rev-vdW-DF2 predicts that an ordered monolayer of the phosphonic acid C8H19O3P (R-PO(OH)2 → RPO3* + H2, R = octyl) on (111) face of bare nickel (molecular coverage 3.85 nm⁻², 1 per periodic cell) has a no. of gauche bonds in tails of 0 per cell, a number of adsorbate–surface bonds averaged over the molecules of 3 per molecule and an average O(molecule)–Ni(surface) bond distance of 1.90 angstrom.